Computed values

1. TiSiO4 [P2], -0.5% biaxial strain in the (001) plane: PBEsol (remark: doubtful) electron effective mass m* 5.14 m_e
2. Na5AgF6 [No. 10]: LDA electron effective mass m* 0.68 m_e
3. SnCdSe2, nanosheet: r2SCAN+D3(BJ) electron effective mass m* 0.32 m_e
4. InGa2PAs2 [Imm2]: LDA electron effective mass m* 0.03 m_e
5. CsRbSnBr3I3 [No. 5]: PBE electron effective mass m* 0.42 m_e
6. MgZrO3 [Cm]: vdW-DF2 electron effective mass m* 1.55 m_e
7. LiSbS2 [No. 164]: PW91 (remark: doubtful) electron effective mass m* 0.25 m_e
8. InGaAl2N4 [No. 111], [110], [001] shear strain component = +6.75%: PBE electron effective mass m* 0.19 m_e